crystal; symmetry; system; method; remark; calculated E_g [eV]; expt.
Pt₂SnGeSe₂; P2₁, no. 4; biaxially strained by -4.5% in the (001) plane; HLE17; doubtful: the gap is so narrow that the bands may be crossed or inverted; 0.08; -
TiNbSb; P4/nmm, no. 129; -; optB88-vdW; -; 0.00; -
Cr₂Ru; Fd3̄m, no. 227; under 4.5 GPa pressure; HSE06; -; 0.00; -
antiperovskite Co₄N; -; +1% axial strain in the [001] direction; SCAN; -; 0.00; -
HfTeHI; R3m; +4.5% shear strain between [1-100] and [0001]; r2SCAN+D3(BJ); -; 1.66; -
Cr₄BC; I422, no. 97; biaxially strained by +1.6% in the (001) plane; AM05; -; 0.00; -
Fe₆InGaB; P6̄, no. 174; nonmagnetic calculation; BEEF-vdW; -; 0.00; -
CoAu₃Al₄; P3̄m1, no. 164; same cell size and shape as CoAu₃Sn₄; PBEsol; -; 0.00; -
CdO; R3m, no. 160; -; HSE06; -; 1.06; CdO (phase not stated): band gap = 0.84 eV (indirect)
CaLa₃Te₄; Cmmm, no. 65; -; PBEsol; -; 0.00; -
KAgO2; Pmmm; -2% biaxial strain in the (001) plane; PBEsol+D3; -; 0.78; -
6H-SiC; -; -; r2SCAN; -; 2.39; band gap = 3.0 eV (6H, 300 K)
MnSiAl₂; I4/mmm, no. 139; -; LDA; -; 0.00; -
Zr₂CdC; P6₃/mmc, no. 194; -; LDA; -; 0.00; -
SnMoO4; I41md; -; PBEsol; -; 0.00; -
Cd₃MgS₄; R3̄m, no. 166; -; HSE06; -; 1.68; -
TlNiAlF6; P312; +1.2% biaxial strain in the (0001) plane; PBEsol+U; -; 4.35; -
CoCuSn₆; R3̄, no. 148; -; HSE06; -; 0.00; -
CaAuGa; Pnma; -; MS-PBEl; -; 0.00; -
CSe2; P42/mnm; at 2 GPa; SOGGA; -; 1.67; -
Pt₂Al; Pnma, no. 62; biaxially strained by +1.5% in the (100) plane; PBEsol; -; 0.00; -
Al₇P₆Sb; Cm, no. 8; +1.5% axial strain in the [010] direction; GLLB-SC; -; 1.43; -
InAl3PAs3; Pmm2; -1.6% uniaxial strain along [001]; AK13; -; 2.47; -
Sr2HfS4; Pbam; -; DD-RSH-CAM; -; 2.78; -